* rhombohedral Cs4SrSn3Se9 in R3, #146, neutral O_i center, 34-atom supercell, referenced to the pure elements: HSE06 (remark: doubtful: it includes the strain energy of another functional's geometry) defect formation enthalpy ΔH_f -0.3 eV